DFT results

According to r2SCAN+rVV10, Hf(NEtMe)4 adsorbed on bare Ti(0001) (coverage 0.64 per nm², intact) (remark: the slab's magnetism is unchecked; the slab's magnetism is probably much exaggerated; at best metastable, as a reacted form is lower in r2SCAN+rVV10) has a shortest bond from adsorbate Hf to surface Ti of 2.87 Å, a shortest bond from adsorbate C to surface Ti of 2.49 Å, a shortest bond from adsorbate N to surface Ti of 2.14 Å, a shortest bond from adsorbate H to surface Ti of 2.06 Å, a largest change in Hf-N bond length on adsorption of 0.226 Å and a largest change in C-H bond length on adsorption of 0.099 Å.